crystal	space group	case	functional	remark	result
hexagonal Ni12Y2P7	P-6, #174	-	r²SCAN	-	shortest Ni–P bond length 2.13 Å; shortest Y–P bond length 2.85 Å
KCaBr3	Pnma	(100) surface, ending in 2 Br over K	r²SCAN+rVV10	-	surface energy γ 0.36 J m-2
Nb5Se4	I4/m	dilute Fe solute	r²SCAN	it replaces Nb	heat of solution ΔH_sol at the solubility limit 0.86 eV; volume difference relative to the pure host -4.6 Å³ per solute atom; magnetic moment of the solute atom 2.6 μ_B
orthorhombic Sc3Ge7 (110)	Cmmm, #65	terminated by Ge over Sc, Ge, Ge, Sc, Ge and Ge	r²SCAN	-	vacuum work function 4.28 eV
wurtzite CdTe (11-20)	-	terminated by CdTe over CdTe	r²SCAN+rVV10	-	surface energy γ 0.34 J m-2
orthorhombic Ba(SCN)Cl·H2O	Pnma, #62	-	HSE	-	calculated bandgap in the monolayer limit 5.52 eV
In0.875Mo0.125N	P6_3mc, #186	random substitutional alloy	r²SCAN	-	average magnitude of the local Mo spin moment (atomic spheres) 1.05 μ_B
orthorhombic BiNi	Cmcm, #63	single ruthenium impurity atom	r²SCAN	it replaces Ni	heat of solution ΔH_sol at the solubility limit 0.52 eV; volume difference relative to the pure host 2.7 Å³ per solute atom
rhombohedral MgSe (01-12)	R3m, #160	terminated by half a layer of Mg over Se and, on the other side, terminated by half a layer of Mg over Se and Se	r²SCAN+rVV10	-	mean surface energy γ 0.75 J m-2; occupied surface-state level above the bulk VBM 0.92 eV; isotropic part of the mean tensile surface stress 0.1 N/m
triclinic Nb3Sc11O24	P1, #1	W_{Nb} defect, site 1a at 0.61 0.08 0.78	r²SCAN with HSE06 band edges	further charges may be stable	emission bandwidth at 300 K for hole capture by a center of charge 0 0.63 eV
cubic TiSr6O8	Fm-3m, #225	O_{i} defect, in the growth that favours it most	r²SCAN with HSE06 band edges	-	defect formation energy of the +1 charge state for EF at the valence band edge 0.25 eV; defect formation energy of the 0 charge state for EF at the valence band edge 1.00 eV; defect formation energy of the -1 charge state for EF at the valence band edge 3.55 eV; defect formation energy of the -2 charge state for EF at the valence band edge 6.27 eV
DyNiP	P63/mmc	(0001) surface, ending in half a plane of Dy over Ni	r²SCAN	-	isotropic part of the surface stress tensor (positive for tension) -0.1 N/m
monoclinic Sb2S3O12	P2_1/c, #14	F_{O} defect, site 4e at 0.09 0.55 0.24	DD-RSH-CAM	-	E(+/−) - E_VBM 4.14 eV; E_CBM - E(+/−) 3.09 eV
kyanite (Al2SiO5)	-	Al_{Si} defect, site 2i at 0.31 0.29 0.67, in the growth that favours it most	r²SCAN with HSE06 band edges	further charges may be stable	energy of defect formation with the Fermi level at the gap centre -0.29 eV
orthorhombic FeMnP (100)	-	terminated by Mn over Fe	r²SCAN	-	on-site magnetic moment μ of the outermost Mn atoms 3.43 μ_B; on-site magnetic moment μ of the outermost Fe atoms 2.04 μ_B
hexagonal BaGaBO3F2	P6_3/m, #176	Be_{B} defect	HSE	-	E(0/−) - E_VBM 1.39 eV; E_CBM - E(0/−) 5.82 eV
AgGaO2	Pna21	(110) surface, ending in Ag over Ag and O, from the bulk band edges	r²SCAN	-	ionisation energy 5.63 eV
monoclinic Ca6Sb3P (010)	P2_1/c, #14	terminated by Ca over Ca and CaSb	r²SCAN+rVV10	-	vertical relaxation of surface calcium (negative towards the centre of the slab) -0.59 Å
α-GdB3O6 (10-1)	-	terminated by 2 O over B, from the bulk band edges	HSE	-	electron affinity (EA) 0.59 eV
orthorhombic Sn3SrSb4	Pnma, #62	Va_{Sb}^× defect, site 4c at 0.07 0.25 0.97, Sb-rich	r²SCAN+rVV10	-	formation energy of the unrelaxed defect 1.74 eV
orthorhombic MoMg3N4	Pmn2_1, #31	Va_{Mo}^× defect, Mo-rich	r²SCAN	-	formation energy E_f 8.75 eV
Sn(S0.936O0.064)2	P-3m1, #164	random substitutional alloy	HSE	-	calculated band gap including spin-orbit coupling 2.44 eV; calculated min. direct Eg (sampled k-points) 3.16 eV; calculated Eg bowing factor 3.38 eV
rhombohedral PtO2N2	R-3m, #166	Va_{O} defect	DD-RSH-CAM	-	E(0/−) - E_VBM 2.57 eV; E_CBM - E(0/−) 2.19 eV; E(−/2−) - E_VBM 4.01 eV; E_CBM - E(−/2−) 0.74 eV
monoclinic V2Se9 (11-1)	C2/c, #15	terminated by Se over Se and Se, from the bulk band edges	r²SCAN+rVV10	-	electron affinity (EA) 4.17 eV